Computed values

bare bixbyite In2O3(111), surface In atom (bonded to 5 O, and to O of the adsorbate; 1.0 Å below the adsorbate-free surface's top heavy atom; one of 3 alike) beside reacted H2O2 (split into HO2 (on In) and H (on O)), coverage 0.56 per nm²
functional: HSE06 ΔSCF on r2SCAN+rVV10 geometries
remark: other products may be lower
In 3d5/2 CLS relative to the substrate component: 0.24 eV

pristine InP (110) facet, surface In atom (bonded to 3 P, and to N of the adsorbate; 0.1 Å below the adsorbate-free surface's top heavy atom) beside the adsorbed product of the step NH3 → NH2* + H* (NH3 dissociates at a bond to H), adsorbed at a surface density of 0.68 × 10¹⁴ per cm²
functional: PBEsol ΔSCF on r2SCAN+rVV10 geometries
remark: its lab check passed, but had no case like this; the product may have lower forms
In 3d5/2 CLS relative to the substrate component: -0.29 eV

bare m-ZrO2(-111) surface, In atom (bonded to 3 C, and to O of the surface) of intact adsorbed InMe3, adsorbed at a surface density of 0.75 × 10¹⁴ per cm²
functional: PBEsol ΔSCF on r2SCAN+rVV10 geometries
remark: not checked against measurements
indium 3d5/2 core-electron binding energy relative to that of In bonded to 3 C in an isolated In(CH₃)₃ molecule: -1.70 eV

Si(100)-2×1 surface saturated with H–Si–Si–NH2 dimers, all oriented the same way within a row, In atom (in C2H6In; bonded to 2 C, and to 2 N of the surface) of the adsorbed product of the step N-H* + InMe3 → N-InMe2* + CH4, adsorbed at a surface density of 0.85 × 10¹⁴ per cm²
functional: HSE06 ΔSCF on r2SCAN+rVV10 geometries
remark: not checked against measurements; the product may have lower forms
indium 3d5/2 core-electron binding energy relative to that of In bonded to 3 C in an isolated In(CH₃)₃ molecule: -2.06 eV

amorphous Si2N2O surface with NH2, OH and NH densities of 1.7, 3.4 and 3.4 nm⁻², respectively, In atom (bonded to 3 C, and to O of the surface) of intact adsorbed InMe3, adsorbed at a surface density of 0.85 × 10¹⁴ per cm²
functional: PBEsol ΔSCF on r2SCAN+rVV10 geometries
remark: not checked against measurements; one small patch, and a learned potential made the glass; the surface is metastable, as it has a lower form
indium 3d5/2 core-electron binding energy relative to that of In bonded to 3 C in an isolated In(CH₃)₃ molecule: -1.69 eV

pristine InAs (110) facet, In atom (in C2H6In; bonded to 2 C, and to As of the surface) of the adsorbed product of the step InMe3 → InMe2* + Me*, adsorbed at a surface density of 0.64 × 10¹⁴ per cm²
functional: PBEsol ΔSCF on r2SCAN+rVV10 geometries
remark: its lab check passed, but had no case like this; the product may have lower forms
In 3d5/2 CLS relative to the substrate component: 0.57 eV